Simulation summary

Crystal; Space group; Method; Remark; Result; experimental value
LuScY2O6; Cm, #8; r2SCAN+D3(BJ); -; "mean electronic relative permittivity 3.937; long-wavelength refractive index (mean over directions) 1.984"; -
ZrSnO4; Cmmm, #65; LDA; -; "mean electronic relative permittivity 4.666; long-wavelength refractive index (mean over directions) 2.160"; -
Li6CdBr8; Fm-3m; r2SCAN+D3(BJ); -; mean electronic relative permittivity 3.412; -
GaBNAs; P-6m2, #187; PBE+D3(BJ); doubtful; "mean electronic relative permittivity 12.59; long-wavelength refractive index (mean over directions) 3.548"; -
cubic barium titanate; -; PBEsol; -; "mean electronic relative permittivity 6.798; long-wavelength refractive index (mean over directions) 2.607; birefringence (extraordinary less ordinary index) 0.000"; "refractive index 2.4 (cubic perovskite, single crystal, paraelectric phase); BaTiO3 (P4mm): electronic permittivity 5.8 (square of refractive index); BaTiO3 (phase not stated): size of the birefringence 0.056 (single crystal, at 546 nm, flux-grown, ferroelectric phase)"
LaLuAl2O6; I-42m, #121; PBE; -; "mean electronic relative permittivity 4.498; long-wavelength refractive index (mean over directions) 2.121; birefringence (extraordinary less ordinary index) 0.073"; -
Y2Sc2In3N7; Imm2, #44; PBEsol; doubtful; "mean electronic relative permittivity 9.748; long-wavelength refractive index (mean over directions) 3.122"; -
MgZnO2; P4/mmm; PBE; -; "mean electronic relative permittivity 4.309; long-wavelength refractive index (mean over directions) 2.076"; -
HfZr2TiO8; C222, #21; PBE; -; mean electronic relative permittivity 4.835; -
As3N5; Imm2; PBEsol; -; "mean electronic relative permittivity 7.050; long-wavelength refractive index (mean over directions) 2.655"; -
ScZnAlO4; R3m, #160; PBE; -; "mean electronic relative permittivity 4.158; long-wavelength refractive index (mean over directions) 2.039; birefringence (extraordinary less ordinary index) -0.010"; -
Y2InGaAl2N6; P1; PBE; -; "mean electronic relative permittivity 6.044; long-wavelength refractive index (mean over directions) 2.458"; -
CsPt2Se3; R-3m; PBEsol; doubtful; "mean electronic relative permittivity 9.593; long-wavelength refractive index (mean over directions) 3.097"; -
LaI3; R-3; PBE+D3(BJ); -; "mean electronic relative permittivity 4.249; long-wavelength refractive index (mean over directions) 2.061; birefringence (extraordinary less ordinary index) -0.101"; -
SnSiGeO6; P1, #1; PBEsol; -; "mean electronic relative permittivity 3.082; long-wavelength refractive index (mean over directions) 1.756"; -
InGa3AlBP6; P1, #1; PBEsol; doubtful; "mean electronic relative permittivity 10.82; long-wavelength refractive index (mean over directions) 3.289"; -
K2PdH4; I4/mmm, #139; PBE; -; "mean electronic relative permittivity 2.885; long-wavelength refractive index (mean over directions) 1.698; birefringence (extraordinary less ordinary index) -0.060"; -
3C-silicon carbide; F-43m, #216; PBE; -; "mean electronic relative permittivity 7.004; long-wavelength refractive index (mean over directions) 2.646; birefringence (extraordinary less ordinary index) 0.000"; "electronic permittivity 6.52 (3C, index squared extrapolated to zero photon energy, refractive index extrapolation), refractive index 2.65 (cubic, at 589 nm); SiC (α (4H or 6H)): size of the birefringence 0.043 (single crystal, at 589 nm)"
Ag4BrCl3; P-43m; r²SCAN; -; "mean electronic relative permittivity 3.640; long-wavelength refractive index (mean over directions) 1.908; birefringence (extraordinary less ordinary index) 0.000"; -
YLu2ScO6; R3; PBEsol; -; "mean electronic relative permittivity 4.202; long-wavelength refractive index (mean over directions) 2.050; birefringence (extraordinary less ordinary index) -0.124"; -